Simulation summary

Task: estimate the GGA-PBE result for Au4N3Br2Cl (C2) (remark: doubtful: the cell and its end members may not have kept one structure).
Answer: mixing enthalpy with respect to C2 Au4N3Cl3 and C2 Au4N3Br3 5.914 meV atom⁻¹